Computed values

- KMgAlSb2 (space group C2/m): r2SCAN+rVV10 3p orbital population per K atom (occupied states) 6.0, band center ε_3p − E_VBM of occupied K states -14.59 eV, 3p orbital population per Al atom (occupied states) 2.0, 5s orbital population per Sb atom (occupied states) 1.6, band center ε_5s − E_VBM of occupied Sb states -8.85 eV, 5p orbital population per Sb atom (occupied states) 4.3
- monoclinic K2ZnZr2F12·6H2O (space group P2_1/c, #14): r2SCAN Vzz(K) 1.18 ×10²¹ V/m², quadrupole asymmetry parameter for potassium 0.59, size of the K NMR quadrupolar coupling CQ 1.73 MHz, highest NQR transition frequency for K 0.911 MHz, Vzz(Zn) -1.76 ×10²¹ V/m², quadrupole asymmetry parameter for zinc 0.98